Relaxed structures from a DFT study of the aqueous oxidation of the Si-Si bond of SiH2(OH)-SiH2OH (a cluster model of silicon) by HO2⁻; 3 further explicit waters, multistep oxidation

They can include metastable forms and fragments. Learned potentials proposed many of the starting structures.

An intermediate (13 H, 7 O and 2 Si atoms, charge -1, singlet), relaxed in B3LYP-D4 in a continuum of water:
22
pbc="F F F"
O -2.177 -0.077 -0.79
Si -1.818 1.15 0.303
Si 0.472 1.685 0.439
O 0.211 3.082 1.512
O 0.919 0.137 -0.657
O 0.322 0.168 -1.984
O -1.996 -2.592 0.139
O 0.69 -2.336 0.303
O 3.56 -0.038 -1.239
H -2.172 -1.007 -0.432
H -2.626 2.325 -0.135
H -2.356 0.76 1.644
H 1.041 2.551 -0.63
H 1.364 0.936 1.382
H -0.049 2.844 2.414
H -0.622 -0.039 -1.781
H -1.006 -2.587 0.24
H -2.343 -2.692 1.039
H 1.179 -2.911 -0.304
H 0.793 -1.413 -0.069
H 4.017 0.019 -0.387
H 2.597 0.035 -1.008
